SevenNet-l3i5 (machine-learned potential) run on MgZnO2 in P-4m2, -1% biaxial strain in the (001) plane finished: strain energy per atom = 0.761 meV atom⁻¹, average in-plane stress (σxx + σyy)/2 (tensile > 0) = -1.006 GPa
MACE-MPA-0 (machine-learned potential) run on GeSi3 in Cm, +1.5% uniaxial strain along [100], other dimensions held finished: strain energy per atom = 2.190 meV atom⁻¹, uniaxial normal stress (compression negative) = 2.188 GPa